Calculated properties

WO3 in Pm-3m, -2% uniaxial strain along [110]; vdW-DF-C09; lowest q = 0 optical phonon frequency ν_opt (minus sign if imaginary) -260.0 cm⁻¹
LuMg2 in Fd-3m; MACE-MPA-0 (machine-learned potential); lowest q = 0 optical phonon frequency ν_opt (minus sign if imaginary) 49.21 cm⁻¹
MnFePt3Ni3 in Pmm2; PET-OMat-S (machine-learned potential); lowest q = 0 optical phonon frequency ν_opt (minus sign if imaginary) 87.05 cm⁻¹
InCoF4 in P-43m; CHGNet 0.3.0 (machine-learned potential); lowest q = 0 optical phonon frequency ν_opt (minus sign if imaginary) -54.63 cm⁻¹
Al2SeS in P-6m2; PBE+D3(BJ); lowest q = 0 optical phonon frequency ν_opt (minus sign if imaginary) 25.35 cm⁻¹; mean electronic dielectric constant ε∞ 6.418
elemental bismuth (Bi), ultrathin sheet; rev-vdW-DF2; lowest q = 0 optical phonon frequency ν_opt (minus sign if imaginary) 112.3 cm⁻¹
Cs2HF in R-3m, -1.2% uniaxial deformation along [0001]; LDA (remark: doubtful); lowest q = 0 optical phonon frequency ν_opt (minus sign if imaginary) 48.50 cm⁻¹
Zr6NiZn in Pm-3; PET-OMat-S (machine-learned potential); lowest q = 0 optical phonon frequency ν_opt (minus sign if imaginary) 74.60 cm⁻¹
TiTaAl4 in Imma; SevenNet-0 (machine-learned potential); lowest q = 0 optical phonon frequency ν_opt (minus sign if imaginary) 61.21 cm⁻¹
SrZn2P2 in P-3m1, sheared by +3% between the [11-20] and [0001] axes; GGA-PBEsol; lowest q = 0 optical phonon frequency ν_opt (minus sign if imaginary) 81.66 cm⁻¹
LaNi2GaSi in I4mm; PET-OMat-S (machine-learned potential); lowest q = 0 optical phonon frequency ν_opt (minus sign if imaginary) 68.30 cm⁻¹
NaAsF6 in Fm-3m; GGA-PBEsol; lowest q = 0 optical phonon frequency ν_opt (minus sign if imaginary) -42.11 cm⁻¹; mean electronic dielectric constant ε∞ 1.743; mean long-wavelength refractive index 1.320; double refraction (ne − no) 0.000
fluorite-type cobalt disilicide in Fm-3m, +0.75% equibiaxial strain in (001); GGA-PBEsol; lowest q = 0 optical phonon frequency ν_opt (minus sign if imaginary) 331.6 cm⁻¹
PbFCl-type zirconium oxide sulfide; LDA; lowest q = 0 optical phonon frequency ν_opt (minus sign if imaginary) 175.5 cm⁻¹
ZnSnPAs in I212121; PET-MAD-S 1.6 (machine-learned potential); lowest q = 0 optical phonon frequency ν_opt (minus sign if imaginary) 78.80 cm⁻¹
zinc-blende indium monophosphide in F-43m, -1% uniaxial deformation along [110]; GGA-PBEsol; lowest q = 0 optical phonon frequency ν_opt (minus sign if imaginary) 295.8 cm⁻¹